Computed values

PBE0 gives a Si dopant on a Hf site paired with an In dopant on a Hf site in monoclinic HfO2 an Eb (energy released on pairing) for In_Hf^-1 + Si_Hf^+1 -> (In_Hf-Si_Hf)^0 of 0.77 eV and an Eb (energy released on pairing) for In_Hf^-1 + Si_Hf^0 -> (In_Hf-Si_Hf)^-1 of 0.35 eV.

r2SCAN+rVV10 gives the (100) PSe surface (P21/c) (Se-terminated, with PSe beneath) a surface energy per unit area of 0.1 J m⁻².

r2SCAN+rVV10 gives the (100) As2Ba2Mg surface (Cmc21) (As2Ba2Mg-terminated, with As2Ba2Mg beneath) an outward shift δz of outer Mg atoms with respect to mid-slab of -0.08 Å.

r2SCAN+U predicts that a random alloy of YCr0.5P0.5O4 (I4122) has an average volume per atom of 13 Å³ per atom.

r²SCAN gives the (101) ZrCuSiAs-type AsLaOZn surface (As-terminated, with ZnO beneath, from the bulk band edges) an ionization potential of 4.6 eV.

r²SCAN gives the (130) BiBrO2Sr surface (Cmcm) (BiO2Br-terminated, with Sr beneath) an outward shift δz of outer Br atoms with respect to mid-slab of -0.02 Å, an outward shift δz of outer O atoms with respect to mid-slab of -0.09 Å and an outward shift δz of outer Bi atoms with respect to mid-slab of 0.10 Å.

r2SCAN with HSE06 band edges gives a Mg dopant on an In site in In2O5Sn (Cmcm) a zero-phonon line energy E_ZPL for capture of an electron by the defect with charge 0 of 1.62 eV, a lattice reorganization energy λ (e⁻ capture, initial q = 0) of 1.06 eV, a mean phonon energy of the q → q − 1 electron-capture transition with q = 0 of 51 meV, a HR factor S, lower limit (e⁻ capture, charge state 0) of 20.8 and a classical electron capture barrier for charge state 0 of 0.07 eV.

r²SCAN gives the (10-11) surface of D019 WIr3 (P63/mmc) (ending in 2 Ir over WIr) a surface energy per unit area of 3.5 J m⁻².